Calculated properties

GGA-PBEsol predicts that Mg5Zn(10-10) (R32) (film thickness 7.7 Å) has a surface energy of 0.75 J/m².

GGA-PBEsol predicts that CaV2O6(001) (C2/c) (film thickness 5.6 Å) has a surface energy of 0.44 J/m².

r²SCAN+rVV10 predicts that SrMg2P2O8(10-11) (P-3) (film thickness 3.9 Å) has a surface energy of 0.68 J/m².

r²SCAN+SOC gives HfAu2Al(10-10) (P6_3/mmc) (film thickness 3.8 Å) (remark: doubtful: it includes the strain energy of another functional's geometry) a surface energy of 1.87 J/m².

GGA-PBEsol gives MgZr3Pt2PdAl2(110) (Amm2) (film thickness 3.5 Å) a surface energy of 1.86 J/m².

r²SCAN predicts that Pd2Au3In8(010) (Cmmm) (film thickness 13.0 Å) has a surface energy of 0.94 J/m².

PET-OMat-S (machine-learned potential) predicts that the (110) surface of DyAg2In (Fm-3m) (4.9 Å film) has a surface energy of 0.88 J/m².

HSE predicts that the (110) surface of CoPt2Ge4 (C2/m) (9.5 Å film) (remark: doubtful: it includes the strain energy of another functional's geometry) has a surface energy of 1.21 J/m².

HSEsol gives double perovskite Ca2NiWO6(010) (film thickness 8.3 Å) (remark: doubtful: it includes the strain energy of another functional's geometry) a surface energy of 1.49 J/m².

r²SCAN gives the (10-10) surface of HfNiAl (P-62m) (5.9 Å film) a surface energy of 2.45 J/m².

PET-MAD-S 1.6+D3(BJ) (machine-learned potential) predicts that FrCdP(100) (P4/nmm) (film thickness 15.7 Å) has a surface energy of 0.48 J/m².

GGA-PBEsol predicts that PtGeTe(010) (Pca2_1) (film thickness 12.6 Å) has a surface energy of 0.71 J/m².

HSE predicts that Hf3SiC(110) (Cmcm) (film thickness 13.0 Å) (remark: doubtful: it includes the strain energy of another functional's geometry) has a surface energy of 2.59 J/m².

r²SCAN predicts that InGeO3(10-10) (P-31m) (film thickness 18.5 Å) has a surface energy of 1.15 J/m².

GGA-PBEsol predicts that Hf3NbAl2(10-10) (P-3m1) (film thickness 8.3 Å) has a surface energy of 2.24 J/m².

MS-B86bl gives YRhPO(100) (P4/nmm) (film thickness 3.9 Å) (remark: doubtful: it includes the strain energy of another functional's geometry) a surface energy of 1.12 J/m².

PET-OMat-S (machine-learned potential) gives Mg5Ni(110) (P4/mmm) (film thickness 8.8 Å) a surface energy of 0.79 J/m².

optB88-vdW predicts that Mg2Pd2In3(100) (C2/m) (film thickness 9.1 Å) (remark: doubtful: it includes the strain energy of another functional's geometry) has a surface energy of 0.97 J/m².

HSE predicts that BaRhPdSb2(100) (P4/nmm) (film thickness 4.7 Å) (remark: doubtful: it includes the strain energy of another functional's geometry) has a surface energy of 0.63 J/m².

SevenNet-0 (machine-learned potential) gives the (001) surface of La2In (Pnma) (14.6 Å film) a surface energy of 0.60 J/m².

HISS+SOC gives Zn3SSe2(100) (I-4m2) (film thickness 7.8 Å) (remark: doubtful: it includes the strain energy of another functional's geometry) a surface energy of 0.43 J/m².

HSE predicts that PdF3(10-10) (P321) (film thickness 15.6 Å) (remark: doubtful: it includes the strain energy of another functional's geometry) has a surface energy of 0.16 J/m².

r²SCAN+D3(BJ)-ATM predicts that Y4N3(11-20) (R-3m) (film thickness 5.2 Å) (remark: doubtful: it includes the strain energy of another functional's geometry) has a surface energy of 2.05 J/m².

DFT-LDA predicts that ordered Hf0.5Zr0.5SnS4(100) (I-4m2) (film thickness 8.3 Å) (remark: doubtful: it includes the strain energy of another functional's geometry) has a surface energy of 0.45 J/m².

GGA-PBEsol predicts that the (11-20) surface of CoNiCu4 (P3m1) (6.2 Å film) has a surface energy of 2.20 J/m².

N12 predicts that the (110) surface of TaRuAu (I4mm) (4.7 Å film) has a surface energy of 1.95 J/m².

SevenNet-0 (machine-learned potential) gives TiRuRhIn(110) (F-43m) (film thickness 6.6 Å) a surface energy of 1.40 J/m².

r²SCAN gives PdSnSe2(11-20) (R-3m) (film thickness 3.9 Å) a surface energy of 0.29 J/m².

r²SCAN gives Sr3PbTe4(110) (P4/mmm) (film thickness 6.6 Å) a surface energy of 0.28 J/m².

PET-OMAD-S (machine-learned potential) gives MoRh3Zn2(110) (P4/mmm) (film thickness 4.0 Å) a surface energy of 2.22 J/m².

GGA-PBEsol predicts that ZrTi6Sb6(10-11) (P6/mmm) (film thickness 12.9 Å) has a surface energy of 1.28 J/m².

PET-OMat-S (machine-learned potential) gives FePtNi2(100) (I-4m2) (film thickness 3.6 Å) a surface energy of 2.23 J/m².